Calculated properties

Formula; Symmetry; Case; Method; Ionization potential [eV]
Ga2PAs; Pmc21; (110) surface, 6.9 Å film; HSE06@PBE; 5.6